With ωB97X-D3(BJ), we obtain for the gas-phase conversion of Sn(CH3O)2Cl2 to Sn(CH3O)3Cl via protonolysis by CH3OH with release of HCl a ΔS_rxn at 298 K and 1 bar of -15.7 J/(mol K) and a ΔZPVE from reactants to products of -10.6 kJ mol⁻¹.
Calculations on the gas-phase conversion of RuOF3I to RuOF2I2 via protonolysis by HI with release of HF with ωB97X-D3(BJ) yield a ΔS_rxn at 298 K and 1 bar of -5.1 J/(mol K) and a ΔZPVE from reactants to products of 5.5 kJ mol⁻¹.
With ωB97X-D3(BJ), we obtain for the metathesis reaction InH2F + SiH4 → InH3 + SiH3F in the gas phase a ΔS_rxn at 298 K and 1 bar of -2.1 J/(mol K) and a ΔZPVE from reactants to products of -1.4 kJ mol⁻¹.
Calculations on the gas-phase reaction [ZnH(OMe)]2 → 2 ZnH(OMe) with PBE0-D3(BJ) (remark: not checked against measurements) yield an entropy of reaction at 298 K and 1 bar of 167 J/(mol K).
With ωB97X-D3(BJ), we obtain for the gas-phase oxidative addition of H2O to CuI to form CuH(OH)I (remark: a species has a lower, rearranged form; a species is a high-lying triplet, not what would really form) a ΔS_rxn at 298 K and 1 bar of -99.4 J/(mol K) and a ΔZPVE from reactants to products of -11.2 kJ mol⁻¹.
Calculations on the abstraction by H in the gas phase, Al(CH3CH(CH3)O)(CH3)2 + H → Al(CH3C(CH3)O)(CH3)2 + H2 with ωB97X-D3(BJ) yield a ΔS_rxn at 298 K and 1 bar of 22.0 J/(mol K) and a ΔZPVE from reactants to products of -10.3 kJ mol⁻¹.
Calculations on the gas-phase reaction Hf(CH3)2Cp2 + SiH3NHSiH3 → Hf(N(SiH3)2)(CH3)Cp2 + CH4 (second reactant: a molecular model of an imide bridge; surface modeled: silicon nitride) with ωB97X-D3(BJ) yield a ΔS_rxn at 298 K and 1 bar of -49.9 J/(mol K).
With ωB97X-D3(BJ), we obtain for the gas-phase conversion of WO2Cl2 to WO2(OOH)Cl via protonolysis by H2O2 with release of HCl a ΔS_rxn at 298 K and 1 bar of -16.3 J/(mol K) and a ΔZPVE from reactants to products of -8.9 kJ mol⁻¹.
Calculations on the metathesis reaction AlH2F + BH3 → AlH3 + BH2F in the gas phase with ωB97X-D3(BJ) yield a ΔS_rxn at 298 K and 1 bar of 0.6 J/(mol K) and a ΔZPVE from reactants to products of -1.3 kJ mol⁻¹.
With ωB97X-D3(BJ), we obtain for the gas-phase ligand exchange Pt(MeCp)(CH3)3 + AlI3 → Pt(MeCp)(CH3)2I + Al(CH3)I2 a ΔS_rxn at 298 K and 1 bar of 16.8 J/(mol K).
With ωB97X-D3(BJ), we obtain for the gas-phase reaction of Zr(N(CH3)2)4 with CH3 to form Zr(CH3NCH2)(N(CH3)2)3 and CH4 a ΔS_rxn at 298 K and 1 bar of -7.5 J/(mol K) and a ΔZPVE from reactants to products of 6.9 kJ mol⁻¹.
With ωB97X-D3(BJ), we obtain for the gas-phase conversion of SiCl2(OCH3)2 to SiCl(OCH3)3 via protonolysis by CH3OH with release of HCl a ΔS_rxn at 298 K and 1 bar of -17.7 J/(mol K) and a ΔZPVE from reactants to products of -8.7 kJ mol⁻¹.
With ωB97X-D3(BJ), we obtain for the gas-phase protolysis Cu(iPr-amd) + HN(CH3)2 → Cu(N(CH3)2) + HiPr-amd (HiPr-amd: N,N'-diisopropylacetamidine, iPr-amd: N,N'-diisopropylacetamidinate) a ΔS_rxn at 298 K and 1 bar of 16.2 J/(mol K) and a ΔZPVE from reactants to products of -0.7 kJ mol⁻¹.
With ωB97X-D3(BJ), we obtain for the gas-phase ligand exchange MoOCl3 + Al(C2H5)3 → MoO(C2H5)Cl2 + Al(C2H5)2Cl a ΔS_rxn at 298 K and 1 bar of -2.7 J/(mol K) and a ΔZPVE from reactants to products of 3.5 kJ mol⁻¹.
Calculations on the gas-phase conversion of TaH2Br3 to TaH3Br2 via protonolysis by H2 with release of HBr with ωB97X-D3(BJ) yield a ΔS_rxn at 298 K and 1 bar of 38.0 J/(mol K) and a ΔZPVE from reactants to products of 2.6 kJ mol⁻¹.
Calculations on the gas-phase protolysis Ti(CH3)2Cp2 + N2H4 → Ti(NH2NH)(CH3)Cp2 + CH4 with ωB97X-D3(BJ) yield a ΔS_rxn at 298 K and 1 bar of -27.7 J/(mol K) and a ΔZPVE from reactants to products of -1.9 kJ mol⁻¹.
With ωB97X-D3(BJ), we obtain for the protonolysis channel of the gas-phase RhH(CO)4 + CH3C(O)OH reaction leading to Rh(CH3C(O)O)(CO)4 + H2 a ΔS_rxn at 298 K and 1 bar of -45.4 J/(mol K) and a ΔZPVE from reactants to products of -21.5 kJ mol⁻¹.
With ωB97X-D3(BJ), we obtain for the gas-phase oxidative addition WCp2 + Cl2 → WCp2Cl2 a ΔS_rxn at 298 K and 1 bar of -174.4 J/(mol K) and a ΔZPVE from reactants to products of 16.0 kJ mol⁻¹.
With ωB97X-D3(BJ), we obtain for the metathesis reaction SiH(OCH3)3 + AlH3 → SiH2(OCH3)2 + AlH2(CH3O) in the gas phase a ΔS_rxn at 298 K and 1 bar of 18.4 J/(mol K) and a ΔZPVE from reactants to products of 5.8 kJ mol⁻¹.
Calculations on the gas-phase oxidative addition IrCl3 + CH4 → IrH(CH3)Cl3 with ωB97X-D3(BJ) (remark: a species has a lower, rearranged form) yield a ΔS_rxn at 298 K and 1 bar of -145.8 J/(mol K) and a ΔZPVE from reactants to products of 1.3 kJ mol⁻¹.
Calculations on the gas-phase protolysis Pt(MeCp)(CH3)3 + HCOOH → Pt(HCOO)(CH3)3 + MeCpH (MeCpH: 1-methylcyclopentadiene) with ωB97X-D3(BJ) yield a ΔS_rxn at 298 K and 1 bar of 13.2 J/(mol K).
With ωB97X-D3(BJ), we obtain for the gas-phase insertion ScCl3 + SiHCl → Sc(SiHCl2)Cl2 (remark: a species has a lower isomer; the bond is only partly broken in the product) a ΔS_rxn at 298 K and 1 bar of -155.2 J/(mol K) and a ΔZPVE from reactants to products of 9.3 kJ mol⁻¹.
Calculations on the gas-phase protolysis NiCl2 + HBr → NiBrCl + HCl with ωB97X-D3(BJ) yield a ΔS_rxn at 298 K and 1 bar of 4.2 J/(mol K) and a ΔZPVE from reactants to products of 1.0 kJ mol⁻¹.
Calculations on the gas-phase ligand exchange Ir(acac)3 + BH3 → IrH(acac)2 + BH2OC(CH3)(CHC(CH3)(O)) (acac: acetylacetonate) with ωB97X-D3(BJ) yield a ΔS_rxn at 298 K and 1 bar of 47.2 J/(mol K) and a ΔZPVE from reactants to products of 11.6 kJ mol⁻¹.